DFT results

Task: estimate the transition-state theory on optB88-vdW//r²SCAN+rVV10 (no better than guessing on published processes) result for the initial uptake of tetrakis(dimethylamido)titanium after the inhibitor acetic acid (100 Pa; a full layer wherever it stays) on clean Ru(0001) vs. amorphous SiO2 with 4.1 OH/nm² (p_precursor = 10 Pa) (remark: r2SCAN+rVV10 missed its lab check on sticking probabilities; first steps on ideal surfaces, not a film's selectivity; one patch of a glass that a learned potential made; the limits are for a further step that takes 1 s or no time; the slab has a lower form; this approach missed its lab check on selectivity; uptake on Ru(0001) is rough; uptake on SiO2 is rough).
Answer: lower bound on log10 of the ratio of uptake rates, Ru(0001) to SiO2, at 150 °C -43.7 and upper limit of log10 of the uptake rate on Ru(0001) over that on SiO2 at 150 °C -42.7